Calculated properties

With PBEsol, we obtain for a nanosheet of Ge2Bi2S5 an ionisation energy of 5.75 eV.
Calculations on Be2Hf [P6/mmm, no. 191] (under uniaxial strain of +2.25% in the [11-20] direction) with LAK yield a mean density of states in a window of roughly ±0.2 eV centred on EF of 0.462 states/eV per atom, a mean Fermi velocity ⟨vF⟩ of 5.965 10⁵ m/s, a strain-induced change in total energy of 4.962 meV atom⁻¹ and a uniaxial stress (+ tensile, − compressive) of 5.328 GPa.
With MACE-MPA-0 (machine-learned potential), we obtain for ZnSiPBi [Cc] a B0 of 60 GPa.
With LDA, we obtain for WAl2OF5 [I4mm, no. 107] (remark: doubtful: the average over energy may be far from the value at the Fermi level itself, and can even change the other way) a mean density of states in a window of roughly ±0.2 eV centred on EF of 0.590 states/eV per atom.
Calculations on RbCaCl3 [P4/mbm] with BEEF-vdW yield an electron effective mass of 0.44 m_e.
Calculations on ErNiAs [F-43m, no. 216] with r²SCAN yield a net spin moment of 1.00 μB per atom.
Calculations on C4H6N4O3S2 [P-1, no. 2] ((100) biaxial strain, ε∥ = -1.5%, ε⊥ = 0) with rVV10 (remark: doubtful) yield a directional harmonic mean hole mass ⟨1/mh*⟩⁻¹ of 5.072 m_e.
With r²SCAN, we obtain for Sc4NiPt3Cu4Sn4 [P-43m, no. 215] (+2% (001) biaxial strain) a cell volume per atom of 16.7 Å³/atom.
Calculations on Co5PtCu [I4mm, no. 107] (+2.25% shear deformation between [110] and [001]) with r²SCAN yield a mean density of states in a window of roughly ±0.2 eV centred on EF of 0.674 states/eV per atom, a DOS spin polarization near EF of -58.33 %, a largest local magnetic moment (spin contribution) of 2.061 μB, a strain-induced change in total energy of 2.503 meV atom⁻¹ and a stress in shear of 3.034 GPa.
With r²SCAN, we obtain for PbHgTe2 [C2/m, no. 12] (C2/m ordering) a mean density of states in a window of roughly ±0.4 eV centred on EF of 0.307 states/eV per atom.
Calculations on Hf5Pt4Au [P4/mmm, no. 123] with HSE12s yield a mean density of states in a window of roughly ±0.2 eV centred on EF of 0.657 states/eV per atom.
With PBEsol+DMFT, we obtain for HfMoZr4N6 [Pm, no. 6] (under uniaxial strain of +1.2% in the [001] direction) a largest paramagnetic-state d-shell local moment at long times of 0.185 μB, a largest instantaneous d-shell moment m_inst of 1.633 μB and a m*/m_band of 1.073.
Calculations on VNi7 [Fm-3m, no. 225] with PBEsol yield a cell volume per atom of 10.6 Å³/atom.
Calculations on LuCoGaO4 [Cm, no. 8] (under 3 GPa pressure) with PBEsol yield a cell volume per atom of 11.6 Å³/atom.
Calculations on Co4Ni4N [I4/mmm, no. 139] (under uniaxial strain of +1.2% in the [001] direction) with HSE06 (remark: doubtful) yield a strain-induced change in total energy of 0.977 meV atom⁻¹ and a uniaxial stress (+ tensile, − compressive) of 2.398 GPa.
With HSE06+D3, we obtain for GaAl2S3 [C2/m, no. 12] a calculated band gap Eg of 2.67 eV.
With HSE06, we obtain for TaNb2WC4 [R3m] a calculated band gap Eg of 0.00 eV.
With HLE16, we obtain for In2SeS [P2/m, no. 10] (remark: doubtful) an electron effective mass of 0.36 m_e.
Calculations on NaLi2Ba3SbBi2 [Ima2, no. 46] with r²SCAN yield a directional harmonic mean hole mass ⟨1/mh*⟩⁻¹ of 0.221 m_e.
With r²SCAN, we obtain for Sr2HfNiO6 [P4/mmm, no. 123] (ordered P4/mmm structure with 67% unlike-atom pairs) a mean density of states in a window of roughly ±0.4 eV centred on EF of 0.511 states/eV per atom and a relative energy E_rel (reference: Fm-3m ordering) of 36.24 meV atom⁻¹.
With PBEsol, we obtain for CuNi5Al2 [I4/mmm, no. 139] a cell volume per atom of 11.0 Å³/atom.
With optPBE-vdW, we obtain for HfS2O6 [P-3m1, no. 164] an electron effective mass of 0.89 m_e.
Calculations on AgCu5P [P4/mmm, no. 123] with revTPSS yield a mean density of states in a window of roughly ±0.2 eV centred on EF of 0.335 states/eV per atom.
With PBEsol, we obtain for Ti3Mo5 [P4/mmm, no. 123] a mean density of states in a window of roughly ±0.2 eV centred on EF of 1.022 states/eV per atom.